The reaction O-H* + SiCl4 → O-SiCl3* + HCl (first ligand exchange) on 2×1-reconstructed silicon (100) surface with each dimer capped by one OH and one H, every OH at the same end along the row (1.18 nm² cell) was studied in HSE06-D3(BJ)//r²SCAN+rVV10 with a CCSD(T) cluster correction (remark: r2SCAN+rVV10 missed its lab check on barriers), where its activation energy Ea measured from the adsorbed state equals 0.64 eV, its ETS relative to the separated reactants equals 0.23 eV, its backward activation energy from the adsorbed product complex equals 1.14 eV and its overall kinetic barrier (largest E_later − E_earlier over all pairs of states, counting desorption) equals 0.64 eV.
Within ωB97M-V//r²SCAN+rVV10, the etch step (*CH2)2(*O)SiF + HF(g) → (*CH2)(*O)SiF2 + *CH3 (HF breaking the Si-C back bond; CH2 in place of two of the site's O neighbours) on α-cristobalite SiO2(101) with a single-silanol density of 4.9 × 10^14 cm⁻² (1.63 nm² cell) (remark: r2SCAN+rVV10 missed its lab check on barriers) is found to have an Ea from the adsorbed state of 2.33 eV, a TS energy relative to separated reactants of 1.71 eV and an Eb,rev of 2.68 eV.